- InPd12Zr3 [P4/mmm]: r²SCAN intensity reflection coefficient at 450 nm 66 %, intensity reflection coefficient at 550 nm 64 %, intensity reflection coefficient at 633 nm 61 %, intensity reflection coefficient at 650 nm 60 %
- Ga9Ir2 [Pc]: r²SCAN intensity reflection coefficient at 450 nm 58 %, intensity reflection coefficient at 550 nm 56 %, intensity reflection coefficient at 633 nm 56 %, intensity reflection coefficient at 650 nm 56 %
- Ni7Ca2P4 [Pmn21]: r²SCAN intensity reflection coefficient at 450 nm 39 %, intensity reflection coefficient at 550 nm 50 %, intensity reflection coefficient at 633 nm 55 %, intensity reflection coefficient at 650 nm 55 %
- Ba2Sr2Zn3Si5 [P-6m2]: r²SCAN intensity reflection coefficient at 450 nm 42 %, intensity reflection coefficient at 550 nm 42 %, intensity reflection coefficient at 633 nm 42 %, intensity reflection coefficient at 650 nm 43 %